1. Pb$_{2}$Ga$_{2}$Te$_{5}$ in P$\bar{3}$m1, No. 164: r2SCAN+SOC (remark: doubtful: it includes the strain energy of another functional's geometry) formation energy -0.2 eV/atom